Computed values

Q: What does r2SCAN+U+rVV10 give for NaFe₂Cl₈ [C2/m, #12]?
A: The V_zz(Na) is -0.22 ×10²¹ V/m², the EFG asymmetry (Na) is 0.13, the magnitude of e²qQ/h at the Na site is 0.563 MHz, the highest zero-field quadrupole resonance frequency of the Na nuclei is 0.282 MHz, the V_zz(Fe) is 4.44 ×10²¹ V/m² and the EFG asymmetry (Fe) is 0.26.

Q: What does DFT (r2SCAN) give for Ti₄FeN₂ [Cmcm, #63]?
A: The electronic density of states at the Fermi level N(E_F) is 0.45 per eV per atom.

Task: estimate the DFT (r2SCAN) result for LaCu₂Ag [R-3m, #166].
Answer: 5d orbital population per La atom (occupied states) 2.4, band center ε_5d − E_F of occupied La states -2.21 eV, 4f orbital population per La atom (occupied states) 0.1, band center ε_4f − E_F of occupied La states -2.21 eV, 3d orbital population per Cu atom (occupied states) 9.7 and band center ε_3d − E_F of occupied Cu states -3.04 eV

Q: What does DFT (r2SCAN) give for CaMgRhIn₃ [Pmma, #51]?
A: The interband ε_2 at 3 eV is 15 and the interband ε_2 at 5 eV is 5.9.

Q: What does DFT (r2SCAN) give for MgPt₇Sb₂ [I4/mmm, #139]?
A: The ħω_p (intraband, unscreened) is 5.52 eV, the lowest bare plasma energy over all polarisations is 5.36 eV, the energy of the lowest plasmon mode is 19.75 eV, the negative of the ratio of the real to the imaginary part of the permittivity at 633 nm is 0.32, the percentage of solar radiation absorbed by an opaque slab is 35 % and the visible light transmission (VLT) through a 10 nm film is 19 %.

Q: What does DFT (r2SCAN) give for La3NiGaS7 [P63]?
A: The elastic shear modulus is 27.6 GPa, the modulus of elasticity is 71.5 GPa, the Poisson's ratio is 0.29, the theoretical density is 4.68 g/cc, the bulk modulus under hydrostatic loading is 56.8 GPa and the universal elastic anisotropy index is 1.2.

Q: What does r2SCAN+U give for K2NaCo(NO2)6 [Fm-3]?
A: The calculated band-gap energy is 3.08 eV.

Q: What does DFT (r2SCAN) give for Sc₂Zn₁₇ [R-3m, #166]?
A: The interband ε_2 at 3 eV is 26 and the interband ε_2 at 5 eV is 5.0.

Q: What does r2SCAN+rVV10 give for K₂SnAsH [P2₁/m, #11]?
A: The m_h* along c is 0.29 m0, the hole effective mass perpendicular to the bc plane is 1.4 m0 and the hole mass along the b-axis is 1.7 m0.

Q: What does DFT (r2SCAN) give for Au₆Zn₅Sn [P2/m, #10]?
A: The average Bader volume of Au is 20.5 Å^3, the average Bader volume of Zn is 11.8 Å^3 and the average Bader volume of Sn is 18.1 Å^3.

Task: estimate the DFT (r2SCAN) result for NaCuZr₂F₁₁ [P-1, #2].
Answer: Pugh's ratio B/G 1.47, longitudinal sound velocity 4.44 km/s, transverse elastic wave velocity v_t 2.65 km/s, mean acoustic wave velocity 2.93 km/s, Debye temp. 362 K and lower limit of lattice thermal conductivity 0.93 W/m-K

Task: estimate the DFT (r2SCAN) result for LaNiRh2 [R-3m].
Answer: nearest-neighbour Ni–Rh distance 2.51 angstrom, nearest-neighbour La–Rh distance 3.05 angstrom and nearest-neighbour La–Ni distance 3.08 angstrom